Calculated properties

Crystal, Space group, Functional, V/N [A^3/atom]
CrMo2C2, "R-3m, #166", SevenNet-l3i5 (machine-learned potential), 11.2
SiGe, "P4_122, #91", DFT-HSE06, 21.3